Simulation summary

Compound, Space group, Method, Softest optical mode frequency at q = 0 (negative if unstable) [1/cm]
Ti3In, I4/mmm, MACE-MPA-0 (machine-learned potential), 126.5